First-principles data

Task: estimate the PBEsol on HSE06 geometries result for the Zr_Hf–La_Hf complex in monoclinic HfO2 (q = 0, S = 1/2, approximately C1 symmetry).
Answer: total hafnium spin population -0.01 electrons, total lanthanum spin population 0.03 electrons, total oxygen spin population 0.99 electrons and total zirconium spin population 0.00 electrons

Task: estimate the hybrid DFT (HSE06) result for the Si_Hf–Si_Hf complex in zircon-type HfSiO4 (q = +3, S = 3/2, approximately C1 symmetry).
Answer: total hafnium spin population -0.03 electrons, total oxygen spin population 3.05 electrons and total silicon spin population -0.03 electrons

Q: What does r2SCAN on HSE06 geometries give for the O_i–Ta_Hf complex in ordered Hf0.5Zr0.5O2 [#7] (polar o-phase, (001) planes stacked Hf/Zr/Hf/Zr, q = -2, spin state S = 1/2, local symmetry ~C1)?
A: The total hafnium spin population is 0.05 electrons, the total oxygen spin population is 0.25 electrons, the total tantalum spin population is 0.65 electrons and the total zirconium spin population is 0.05 electrons.